{"compound": "Mg₂MnSbN", "space_group": "P4/mmm, tetragonal", "method": "HSE06", "computed E_g [eV]": 0.87}